Computed values

NaHg2O2I (space group P6222) by r2SCAN → maximum longitudinal piezoelectric stress coefficient 0.00 C m⁻², largest longitudinal piezoelectric charge coefficient 0.0 pC/N, magnitude of the piezoelectric charge constant under hydrostatic pressure 0.0 pC/N, effective g33 along the optimum direction 0.0 mV m/N, (k_t²)_max 0.0 %, largest thickness-shear coupling k² 0.2 %
defect chalcopyrite HgGa2S4 (space group I-4) by r2SCAN → maximum longitudinal piezoelectric stress coefficient 0.39 C m⁻², largest longitudinal piezoelectric charge coefficient 6.5 pC/N, largest shear component of the piezoelectric strain tensor 12.0 pC/N, magnitude of the piezoelectric charge constant under hydrostatic pressure 0.0 pC/N, effective g33 along the optimum direction 63.1 mV m/N, (k_t²)_max 1.8 %
rhombohedral bismuth iron oxide (BiFeO₃) (space group R3m) by PBEsol+U → maximum longitudinal piezoelectric stress coefficient 4.34 C m⁻², magnitude of the piezoelectric charge constant under hydrostatic pressure 18.3 pC/N, effective g33 along the optimum direction 210 mV m/N, (k_t²)_max 39.7 %, largest thickness-shear coupling k² 88.9 %, maximum clamped-film piezoelectric constant e31,f 14 C m⁻²
Zn2Sn2AsP3 (space group C2) by r2SCAN → maximum longitudinal piezoelectric stress coefficient 0.07 C m⁻², largest longitudinal piezoelectric charge coefficient 0.6 pC/N, largest shear component of the piezoelectric strain tensor 1.0 pC/N, magnitude of the piezoelectric charge constant under hydrostatic pressure 0.4 pC/N, effective g33 along the optimum direction 4.9 mV m/N, (k_t²)_max 0.0 %